We ran DFT-r2SCAN on MnCr2Se2S2 (F-43m) and found that its EFG Vzz (Cr) is -0.84 ×10²¹ V/m², its quadrupole asymmetry parameter for chromium is 0.00, its magnitude of e²qQ/h at the Cr site is 3.06 MHz, its maximum chromium nuclear quadrupole resonance (NQR) frequency is 1.53 MHz, its EFG Vzz (Se) is 0.168 ×10²¹ V/m² and its quadrupole asymmetry parameter for selenium is 0.00.

When Sr2SbAs2 (P4/mbm) is calculated with r²SCAN+rVV10, the avg. Bader vol. (Sr) is 19.1 Å^3, the avg. Bader vol. (Sb) is 34.7 Å^3 and the avg. Bader vol. (As) is 32.4 Å^3.

We ran r²SCAN+rVV10 on Ag2SnCl4 (I41/amd) and found that its magnitude of e²qQ/h at the Cl site is 5.76 MHz and its maximum chlorine nuclear quadrupole resonance (NQR) frequency is 3.28 MHz.

We ran DFT-r2SCAN on SrZnOSe (P6_3mc) and found that its Pugh's ratio B/G is 2.03, its longitudinal wave speed cL is 4.56 km s⁻¹, its sound velocity vT (shear mode) is 2.49 km s⁻¹, its average elastic wave velocity vm is 2.77 km s⁻¹, its Debye temperature TD is 301 K and its theoretical minimum κL is 0.70 W/m-K.

We ran DFT-r2SCAN on PbSbO2Cl (Cmcm) and found that its Pb 6s electron count per atom (filled states) is 1.9, its centroid of the occupied Pb 6s PDOS (E_VBM = 0) is -6.05 eV, its Pb 6p electron count per atom (filled states) is 1.0, its centroid of the occupied Pb 6p PDOS (E_VBM = 0) is -3.45 eV, its Sb 5s electron count per atom (filled states) is 1.5 and its centroid of the occupied Sb 5s PDOS (E_VBM = 0) is -6.50 eV.

When ZnS2O6·6H2O (P-1) is calculated with r²SCAN+rVV10, the Zn 3d electron count per atom (filled states) is 10, the centroid of the occupied Zn 3d PDOS (E_VBM = 0) is -2.87 eV, the H 1s electron count per atom (filled states) is 0.3, the centroid of the occupied H 1s PDOS (E_VBM = 0) is -6.70 eV, the S 3p electron count per atom (filled states) is 1.8 and the centroid of the occupied S 3p PDOS (E_VBM = 0) is -6.45 eV.

When CaSn4Se5 (Immm) is calculated with r²SCAN+rVV10, the atomic volume is 26.9 Å³/atom.

When NiCu3 (P6_3/mmc) is calculated with DFT-r2SCAN, the EFG Vzz (Ni) is 0.61 ×10²¹ V/m², the quadrupole asymmetry parameter for nickel is 0.00, the magnitude of e²qQ/h at the Ni site is 2.40 MHz, the maximum nickel nuclear quadrupole resonance (NQR) frequency is 1.20 MHz, the EFG Vzz (Cu) is -0.65 ×10²¹ V/m² and the quadrupole asymmetry parameter for copper is 0.77.